First-principles data

Crystal & Case & Method & Remark & Result \\
\hline
bare amorphous HfO$_{2}$ surface & reaction [C6H5N]H* + MoO2Cl2 → [C6H5N]MoO2Cl* + HCl at a full inhibitor layer of aniline (bound by aniline → C6H6N* + H*; 1.7 per nm²), less one molecule per cell,, 1.19 nm² of surface per supercell & optB88-vdW//r2SCAN+rVV10 & not checked against measurements; one patch of a glass that a learned potential made; the reference layer relaxed to a lower form & reaction energy (from the separated reactants to the separated products) -0.72 eV \\
bare molybdenum(110) & reaction MoO2Cl2 → MoOCl2* + O* at a full inhibitor layer of 1-octanethiol (bound by OctSH → C8H17S* + ½ H2; 5.9 per nm²), less one molecule per cell,, supercell area 1.54 nm², p$_{gas}$ = 10 Pa & transition-state theory on r2SCAN+rVV10 & not checked against measurements; from a constrained structure, not a true saddle; the inhibitors move aside, over an unknown barrier; the reference layer relaxed to a lower form; the top may be a constrained point on the way into the layer; with estimated vibrations & log10 of the prefactor of the reaction from the adsorbed state in s⁻¹ (400 °C) 12.2; log10 of the rate constant of the reaction from the adsorbed state in s⁻¹ (400 °C) 6.6 \\
amorphous TiO2 with 4.1 OH per nm², carrying the product of O-H* + Mo(NtBu)2(NMe2)2 → O-Mo(NtBu)2(NMe2)* + HNMe2 & H2 adsorbed, 1.46 nm² cell & optB88-vdW//r2SCAN+rVV10 & not checked against measurements; one patch of a glass that a learned potential made; the precursor's own reaction is doubtful & molecular adsorption energy (negative if bound) -0.13 eV \\
bare Ru(0001) & reaction Hf(NMe2)4 → C8H23HfN4* + H* (by C-H scission; Hf(NMe2)4 = tetrakis(dimethylamido)hafnium) at a full inhibitor layer of CF3C2H4SH (bound by CF3C2H4SH → C3H4SF3* + ½ H2; 5.7 per nm²), 1.57 nm² cell, gas at 10 Pa & transition-state theory on rev-vdW-DF2//r2SCAN+rVV10 & not checked against measurements; a surface atom is drawn up, over an unknown barrier; from a constrained structure, not a true saddle; with estimated vibrations & Arrhenius activation energy of the reaction from the adsorbed state (250 °C) 5.63 eV; log10 of the rate constant of the reaction from the adsorbed state in s⁻¹ (250 °C) -45.6; log10 of the reaction probability per collision (250 °C) -61.5 \\
bare W(110) & reaction Ta(NMe2)5 → Ta(NMe2)4* + NMe2* (Ta(NMe2)5 = pentakis(dimethylamido)tantalum) at a full inhibitor layer of butanethiol (bound by BuSH → C4H9S* + ½ H2; 6.1 per nm²), 1.48 nm² cell & r2SCAN+rVV10 & not checked against measurements; a surface atom is drawn up, over an unknown barrier; from a constrained structure, not a true saddle; its electronic state is in doubt & transition-state energy (relative to the separated reactants) 10.21 eV; activation barrier (from the adsorbed state) 10.76 eV; shift of the transition-state energy by the inhibitor (inhibited less uninhibited surface, each at its best site) 12.76 eV \\
disordered RuO2 layer on Ru(0001), with 3.8 OH per nm² (a model of ruthenium's native oxide) & reaction RuCpEt(CO)2 → Ru(C5H5)Et(CO)* + CO* (RuCpEt(CO)2 = dicarbonyl(cyclopentadienyl)(ethyl)ruthenium), 1.57 nm² cell, gas at 10 Pa & transition-state theory on r2SCAN+rVV10 & this method missed its lab check on sticking probabilities; one patch of a glass that a learned potential made; the product can fall back, so it assumes a further step that takes 1 s; with estimated vibrations & log10 of the net rate per site in s⁻¹, ignoring competing reactions (150 °C) -7.7; log10 of the net rate per site in s⁻¹, ignoring competing reactions (250 °C) -9.0; log10 of the net rate per site in s⁻¹, ignoring competing reactions (350 °C) -9.9; log10 of the net rate per site in s⁻¹, ignoring competing reactions (450 °C) -10.6 \\
H-terminated Si(110) (one H per top-layer Si atom) & Ge2H6 adsorbed, supercell area 1.25 nm², p$_{gas}$ = 10 Pa & transition-state theory on r2SCAN+rVV10 & not checked against measurements & log10 of the equilibrium fractional coverage by the intact molecule, ignoring reactions (250 °C) -9.8 \\
amorphous SiO2 with 4.1 OH per nm² & reaction O-H* + GaCl3 → O-GaCl2* + HCl at a full inhibitor layer of (dimethylamino)trimethylsilane (bound by SiMe3(NMe2) + H* → SiC3H9* + C2H7N; 2.8 per nm²), 1.45 nm² cell, gas at 10 Pa & transition-state theory on ωB97M-V//r2SCAN+rVV10 & not checked against measurements; includes a rearrangement of the surface; one patch of a glass that a learned potential made; the slab has a lower form; with estimated vibrations & Arrhenius activation energy of the reaction from the adsorbed state (250 °C) 0.74 eV; log10 of the rate constant of the reaction from the adsorbed state in s⁻¹ (250 °C) 5.9; log10 of the reverse rate constant in s⁻¹ (250 °C) 10.3; log10 of the reaction probability per collision (250 °C) -5.4 \\
OH-terminated a-WO$_{3}$ (4.1 OH/nm²) as a model for tungsten native oxide & reaction Mo(MeCp)(CO)2(NO) → Mo(CO)2(NO)* + MeCp* (Mo(MeCp)(CO)2(NO) = dicarbonyl(methylcyclopentadienyl)(nitrosyl)molybdenum), supercell area 1.46 nm², p$_{gas}$ = 10 Pa & transition-state theory on rev-vdW-DF2//r2SCAN+rVV10 & this method missed its lab check on sticking probabilities; from a constrained structure, not a true saddle; one patch of a glass that a learned potential made; the product can fall back, so it assumes a further step that takes 1 s; with estimated vibrations & log10 of the net rate per site in s⁻¹, ignoring competing reactions (150 °C) -19.8; log10 of the net rate per site in s⁻¹, ignoring competing reactions (250 °C) -18.8; log10 of the net rate per site in s⁻¹, ignoring competing reactions (350 °C) -18.1; log10 of the net rate per site in s⁻¹, ignoring competing reactions (450 °C) -17.6 \\
bare copper(111) & RuO4 adsorbed on a full inhibitor layer of butyl(dimethylamino)dimethylsilane (bound by SiMe2(nBu)(NMe2) → SiC8H20N* + ½ H2; 1.3 per nm²), supercell area 1.48 nm², p$_{gas}$ = 10 Pa & transition-state theory on optB88-vdW//r2SCAN+rVV10 & not checked against measurements; with estimated vibrations & log10 of the equilibrium fractional coverage by the intact molecule, ignoring reactions (250 °C) 0.0 \\
amorphous Si$_{3}$N$_{4}$ with surface densities of 4.3 NH$_{2}$ and 4.3 NH per nm² & reaction N-H* + Rh(acac)3 → N-Rh(acac)2* + Hacac (Rh(acac)3 = tris(acetylacetonato)rhodium), 2.33 nm² of surface per supercell & ωB97M-V//r2SCAN+rVV10 & not checked against measurements; its edge-sharing tetrahedra may be unusually reactive; one patch of a glass that a learned potential made; the slab has a lower form & reaction energy (from the separated reactants to the adsorbed products) -0.31 eV; reaction energy (from the separated reactants to the separated products) 1.15 eV; desorption energy of the gaseous product 1.46 eV \\
clean TiN(100) surface & reaction [CHO2]* + Mo(CO)6 → [CHO2]Mo(CO)5* + CO at a full inhibitor layer of HCOOH (bound by HCOOH → CHO2* + ½ H2; 5.6 per nm²), less one molecule per cell,, 1.78 nm² of surface per supercell & rev-vdW-DF2//r2SCAN+rVV10 & not checked against measurements & reaction energy (from the separated reactants to the adsorbed products) 0.50 eV; reaction energy (from the separated reactants to the separated products) 0.72 eV \\
amorphous Al2O3 with 7.2 OH per nm² & reaction MoCl5 → MoCl4* + Cl* at a full inhibitor layer of benzoic acid (bound by PhCOOH + OH* → C7H5O2* + H2O; 4.5 per nm²), less one molecule per cell,, 1.11 nm² cell & rev-vdW-DF2//r2SCAN+rVV10 & not checked against measurements; a product has no bond to the surface, and might desorb; a surface atom is drawn up, over an unknown barrier; one patch of a glass that a learned potential made; the slab has a lower form & reaction energy (from the separated reactants to the adsorbed products) -0.94 eV \\
a-MoO$_{3}$ with 4.1 OH/nm² (Mo native oxide model) & reaction O-H* + Ru(EtCp)2 → O-Ru(EtCp)* + EtCpH (Ru(EtCp)2 = bis(ethylcyclopentadienyl)ruthenium) at a full inhibitor layer of pyridine (bound by pyridine → C5H4N* + H*; 2.0 per nm²), 1.46 nm² of surface per supercell & HSE06-D3(BJ)//r2SCAN+rVV10 & not checked against measurements; a structure isn't fully relaxed; one patch of a glass that a learned potential made & reaction energy (from the separated reactants to the adsorbed products) 1.03 eV; reaction energy (from the separated reactants to the separated products) 1.65 eV \\
clean (010) surface of orthorhombic NiSi (Pnma, b < a and b < c) & tetrakis(dimethylamido)hafnium adsorbed on a full inhibitor layer of butanethiol (bound by BuSH → C4H9S* + H*; 4.4 per nm²), 1.13 nm² of surface per supercell & transition-state theory on optB88-vdW//r2SCAN+rVV10 & not checked against measurements; crowded by its periodic images; the slab has a lower form; with estimated vibrations & Arrhenius activation energy of molecular desorption (250 °C) 0.93 eV; log10 of the rate constant of molecular desorption in s⁻¹ (150 °C) 8.0; log10 of the rate constant of molecular desorption in s⁻¹ (250 °C) 10.2; log10 of the rate constant of molecular desorption in s⁻¹ (350 °C) 11.6 \\
bare cobalt(0001) & reaction Ru(PhEt)(Et-chd) → Ru(Et-chd)* + PhEt* (Ru(PhEt)(Et-chd) = (1-ethyl-1,4-cyclohexadiene)(ethylbenzene)ruthenium), 1.47 nm² of surface per supercell & optB88-vdW//r2SCAN+rVV10 & r2SCAN+rVV10 missed its lab check on barriers; from a constrained structure, not a true saddle & transition-state energy (relative to the separated reactants) -1.78 eV \\